DFT results

Q: What does r2SCAN+rVV10 give for tetragonal Ag-Cu-Sn compound Ag$_2$CuSn [P4/mmm, no. 123]?
A: The ΔE$_f$ is 0.09 eV/atom.

Task: estimate the DFT-HSE06 result for triclinic CuAs$_2$O$_6$ [P$\bar{1}$, no. 2] (lattice fixed to that of CuV$_2$O$_6$).
Answer: net magnetic moment μ 0.11 μB per atom

Q: What does DFT-PBEsol give for orthorhombic titanium tantalum carbide TiTa$_2$C [Cmmm, no. 65]?
A: The cell volume per atom is 14.8 Å³ per atom.

Q: What does DFT-r2SCAN give for orthorhombic magnesium lanthanum nitride MgLa$_3$N [Pmmm, no. 47]?
A: The cell volume per atom is 28.1 Å³ per atom.

Q: What does HSE06+D3(BJ) give for rhombohedral tantalum sulfide TaS$_2$ [R3m, no. 160] (under 6 GPa pressure)?
A: The electronic DOS in a window of about ±0.2 eV centered on the Fermi energy is 0.555 states/eV per atom, the average Fermi velocity is 3.795 10⁵ m/s, the Voigt–Reuss–Hill shear modulus is 62.34 GPa, the E$_{VRH}$ is 155.7 GPa, the c$_{11}$ is 267.0 GPa and the c$_{12}$ is 87.59 GPa.

Task: estimate the MN15 result for rhombohedral lanthanum aluminum sulfide LaAlS$_3$ [R$\bar{3}$c, no. 167] (remark: doubtful: the cells may differ in a second way, such as a distortion that only some of them made, so their differences needn't come from the stated change).
Answer: calculated direct band gap 4.146 eV

Q: What does DFT-r2SCAN give for rhombohedral titanium hafnium vanadium nitride Ti$_2$HfVN$_4$ [R3m, no. 160]?
A: The lattice constant a is 3.045 Å, the unit-cell parameter c is 29.41 Å, the calculated density is 8.040 g/cm3, the mean nearest-neighbour (NN) spacing is 2.132 Å, the minimum first-shell distance around V is 2.105 Å and the distance from V to its farthest first-shell neighbor is 2.120 Å.

Task: estimate the DFT-r2SCAN result for trigonal AlB$_2$N$_2$P [P3m1, no. 156].
Answer: calculated density 3.161 g/cm3, mean nearest-neighbour (NN) spacing 1.747 Å, lattice constant a 2.987 Å, unit-cell parameter c 7.316 Å and mean P-site bond distance (CN = 4) 1.899 Å

Task: estimate the SCAN+rVV10 result for orthorhombic strontium palladium platinum oxide SrPdPt$_2$O$_6$ [Cmmm, no. 65].
Answer: ΔE$_f$ -1.33 eV/atom

Task: estimate the PET-OMat-S (machine-learned potential) result for tetragonal cerium cobalt antimonide CeCoSb$_2$ [P4/nmm, no. 129] (-1.6% (110) biaxial strain).
Answer: cell volume per atom 22.3 Å³ per atom

Q: What does PET-OMat-S (machine-learned potential) give for orthorhombic Li-Mg-Cu-Al compound LiMgCu$_{12}$Al$_2$ [Imm2, no. 44] (-1.6% (010) biaxial strain)?
A: The E(ε) − E(0) is 4.793 meV/atom and the average in-plane normal stress (+ tensile, − compressive) is -4.079 GPa.

Q: What does optB88-vdW give for monoclinic molybdenum selenide MoSe$_2$ [C2/m, no. 12] (lattice fixed to that of MoTe$_2$)?
A: The electronic DOS in a window of about ±0.2 eV centered on the Fermi energy is 0.455 states/eV per atom.

Task: estimate the BEEF-vdW result for BaSr3O3 [Imm2] (-0.5% biaxial strain in the (001) plane) (remark: doubtful).
Answer: electron effective mass m* 0.32 m₀

Q: What does HSE06+D3(BJ) give for ZrMo2Se8 [P-3m1]?
A: The calculated band gap is 0.51 eV.

Q: What does PBEsol+DMFT give for trigonal NbMo$_3$Se$_7$Te [P3m1, no. 156] (+2% (0001) biaxial strain)?
A: The calculated band gap is 0.00 eV.

Q: What does SevenNet-0 (machine-learned potential) give for monoclinic Y$_5$Si$_2$O$_{12}$ [C2/m, no. 12]?
A: The cell volume per atom is 12.5 Å³ per atom.